Rb3Mg2Cl7 (I4/mmm) was studied in TDDFT on the F centre (PBE0, in an embedded cluster), where its F-band splitting from TDDFT equals 0.93 eV.